Simulation summary

PBEsol run on (110) tetragonal CoCuAl₂ surface in #123, film thickness 8.2 Å finished: net magnetization = 0.1 μ_B/atom
r2SCAN run on Co in Fm-3m, (110) surface, 7.5 Å film finished: net magnetization = 1.9 μ_B/atom
SCAN run on tetragonal LuFeNiB₂C in #119 finished: net magnetization = 0.2 μ_B/atom
PBE run on (110) tetragonal FePt₂Ni surface in #123, film thickness 7.7 Å finished: net magnetization = 1.1 μ_B/atom
HSE06 run on tetragonal LaEuV₂O₈ in #119 finished: net magnetization = 0.5 μ_B/atom
PBE run on TiNbO4 in I-4m2 finished: net magnetization = 0.1 μ_B/atom
PW91 run on (010) monoclinic CoAg₂Cu surface in #12, film thickness 5.4 Å finished: net magnetization = 0.4 μ_B/atom
PBEsol0 run on rhombohedral Bi₂FeAlO₆ in #146 finished: net magnetization = 0.5 μ_B/atom
r2SCAN run on hexagonal HfWFe₄ in #186 finished: net magnetization = 1.4 μ_B/atom
PBE run on triclinic TaVTeSe₇ in #1 finished: net magnetization = 0.0 μ_B/atom
PBE run on RuNiAl₂, (110) film, roughly 10 Å in thickness, outermost Al sites occupied by Co finished: net magnetization = 0.5 μ_B/atom
PBEsol run on MnFeTe2 in P-3m1 finished: net magnetization = 1.2 μ_B/atom